DFT results

HSEsol gives C3Si2 [R3m, No. 160] a calculated minimum direct band gap of 2.793 eV. PBE predicts that Mg2CdZn3O6 [Cm] (+1% biaxial strain in the (001) plane) has a calculated minimum direct band gap of 0.944 eV. rev-vdW-DF2 predicts that a sheet of copper tungsten sulfide (Cu2WS4) has a calculated minimum direct band gap of 1.946 eV. HSE06@PBE predicts that ordered In0.25Ga0.75Te [P3m1, No. 156] has a calculated minimum direct band gap of 1.023 eV. LDA predicts that BaSrZr2O6 [Amm2] has a calculated minimum direct band gap of 3.404 eV. r2SCAN gives ordered Ga0.5Al0.5Sb [Cm, No. 8] a calculated minimum direct band gap of 0.628 eV. SCAN gives Ba2TiSnO6 [P4/mmm] a calculated minimum direct band gap of 2.450 eV. r2SCAN+rVV10 predicts that ordered GaSe0.5S0.5 [P-6m2, No. 187] has a calculated minimum direct band gap of 1.476 eV.